Computed values

| compound | symmetry | case | functional | remark | result |
|---|---|---|---|---|---|
| Y3Li2Ag | P4/mmm | - | GGA-PBEsol | - | resistivity times mean free path, ρλ (in the basal plane) 12.59 10⁻¹⁶ Ω m²; resistivity times mean free path, ρλ (along c) 20.87 10⁻¹⁶ Ω m²; Poisson's ratio (Hill average) 0.272; longitudinal speed of sound in a polycrystal 4.017 km/s; transverse speed of sound in a polycrystal 2.248 km/s; elastic Debye temperature 257.8 K |
| WZrSi2 | Imm2 | - | HSE | - | lowest optical phonon at the zone centre (negative if imaginary) -27.19 cm⁻¹ |
| Ta5NbC3 | Cm | - | HISS | - | density of states within about 0.4 eV of the Fermi level 0.275 states/eV per atom; energy of mixing from Nb2C and Ta2C in the P-31m structure -1.998 meV/atom |
| rhombohedral As$_{2}$Ga$_{3}$InP$_{2}$ | R3m | shear strain of +3.38% between the [0001] and [1$\bar{1}$00] directions | GGA-PBEsol | - | lowest optical phonon at the zone centre (negative if imaginary) 39.57 cm⁻¹ |
| orthorhombic Al$_{3}$As$_{4}$Ga$_{5}$Sb$_{4}$ | Amm2 | -1.5% strain applied along the [100] axis | GGA-PBEsol | - | energy relative to the unstrained cell 1.731 meV/atom; uniaxial stress, positive in tension -1.452 GPa |
| TiTaNi | Fmmm | - | r²SCAN | - | formation energy -0.3 eV/atom |
| monoclinic AsS$_{2}$Sb$_{2}$ | C2/m | - | r2SCAN+D3(BJ) | without LO-TO splitting | highest zone-center phonon 330 cm-1 |
| cubic AsLiMgPt | F$\bar{4}$3m | in the LiMgPtSb lattice | HSE | without LO-TO splitting | highest zone-center phonon 291 cm-1 |
| AgAl4 | R-3m | +1% uniaxial strain along [11-20] | GGA-PBEsol | doubtful | density of states within about 0.2 eV of the Fermi level 0.320 states/eV per atom |
| orthorhombic Mo$_{9}$NbW$_{2}$ | Immm | - | GGA-PBEsol | without LO-TO splitting | highest zone-center phonon 272 cm-1 |
| hexagonal BrF$_{2}$K | P6$_{3}$/mmc | - | GGA-PBEsol | - | static dielectric constant 5 |
| triclinic AgCuIn$_{2}$Se$_{2}$Te$_{2}$ | P1 | - | r²SCAN | - | volume 29 Å³/atom |